Computed values

With HSE12s, we obtain for Sn2Si3 [C2/m] a theoretical smallest direct gap of 0.783 eV.

Calculations on Na<sub>2</sub>BaSnO<sub>4</sub> [I-42m] with r2SCAN meta-GGA yield a static permittivity of 12.4.

Calculations on stannite Cu2HgGeS4 [I-42m] (+3.38% shear strain between [001] and [110]) with DFT (PBEsol) yield an energy relative to the unstrained cell of 2.681 meV/atom and a shear stress of 1.308 GPa.

With vdW-DF-cx, we obtain for ScPtIn [P-62m] a density of states within about 0.2 eV of the Fermi level of 0.676 states/eV per atom.